Rb2CuBr5 (space group I4mm) by HSE06 with spin-orbit coupling, on the junction's k-mesh -> calculated junction material's electronic gap including spin–orbit effects 0.83 eV
chalcopyrite CuAlSe2 (space group I-42d, tetragonal) by HSE06 with spin-orbit coupling, on the junction's k-mesh -> calculated junction material's electronic gap including spin–orbit effects 2.24 eV